{"formula": "RbPt₄Si", "sg": "Cmcm", "case": "spin polarization neglected", "xc": "r2SCAN", "atomic volume [A^3/atom]": 19.6}
{"formula": "KAg₂BS₃", "sg": "Pmmn", "xc": "r2SCAN+rVV10", "atomic volume [A^3/atom]": 21.1}
{"formula": "TlCu(CN)₂", "sg": "P2₁/c", "xc": "r2SCAN", "atomic volume [A^3/atom]": 18.4}
{"formula": "Mg3Co2H12", "sg": "P-4m2", "xc": "r2SCAN", "atomic volume [A^3/atom]": 7.5}